Computed values

When Li2BaSiSSe3 [Cm] is calculated with LDA, the atomic volume is 23 Å^3/atom.
When the (100) face of calcium aluminum telluride (CaAl<sub>2</sub>Te<sub>4</sub>) [No. 125] (12.0-Å-thick slab) is calculated with r2SCAN, the ionization potential is 5.9 eV.
We ran PBEsol on a (10-10)-oriented film of ordered Zr<sub>0.5</sub>Ti<sub>0.5</sub>Mn<sub>2</sub> (thickness ~12 Å, Fe replacing the outermost Mn atoms) (remark: doubtful) and found that its ⟨d<sub>NN</sub>⟩ is 2.455 angstrom, its out-of-plane distance between the outermost atoms is 11.20 angstrom and its substituent–host NN distance in the slab is 2.365 angstrom.
We ran r2SCAN on Ge substituting for Sb (site 1 of 2) in In6AlP5Sb2 [P1] (1 in 4) (remark: doubtful) and found that its energy of substitution is 0.6 eV.
We ran BEEF-vdW on the (111) face of potassium iridium bromide (K<sub>2</sub>IrBr<sub>6</sub>) [No. 225] (11.7-Å-thick slab) and found that its work function Φ is 6.2 eV.
When a neutral V<sub>Mg</sub> center in intermetallic MgScPd<sub>4</sub>Sn<sub>2</sub> [No. 166] (32-atom supercell, referenced to the pure elements) is calculated with SevenNet-l3i5 (machine-learned potential), the ΔE<sub>f</sub> is 1.6 eV.
We ran r²SCAN+D3(BJ)-ATM on a neutral V<sub>Zn</sub> center (site 4 of 7) in HgZn<sub>7</sub>S<sub>4</sub>Te<sub>4</sub> [No. 156] (48-site supercell) and found that its computed largest eigenvalue gap in the neighborhood of the Fermi level is 0.403 eV and its computed occupied-unoccupied gap is 0.000 eV.
When Sr<sub>2</sub>Ag<sub>2</sub>PBi [No. 156] is calculated with r²SCAN+SOC, the electronic density of states near the Fermi level (within about 0.4 eV) is 0.107 states/eV per atom.
When ordered In<sub>0.625</sub>Al<sub>0.375</sub>As [No. 160] is calculated with HSE06, the computed largest eigenvalue gap in the neighborhood of the Fermi level is 1.050 eV and the computed occupied-unoccupied gap is 1.050 eV.
We ran MEAM (force field) on the intermetallic V<sub>3</sub>Ni<sub>2</sub> (101) surface [No. 139] (9.9-Å-thick slab) and found that its E<sub>surf</sub> is 2.4 J/m².
When a neutral V<sub>Se</sub> center (site 4 of 8) in niobium tungsten molybdenum selenide (Nb<sub>2</sub>WMoSe<sub>8</sub>) [No. 156] (36-site supercell) is calculated with rev-vdW-DF2, the electronic density of states near the Fermi level (within about 0.4 eV) is 0.426 states/eV per atom.
We ran GFN1-xTB (tight binding) on TaNbMoWSe<sub>8</sub> [No. 6] (remark: doubtful: it relaxed to a cell whose proportions differ from the given one's by over 8%) and found that its electronic density of states near the Fermi level (within about 0.4 eV) is 0.512 states/eV per atom.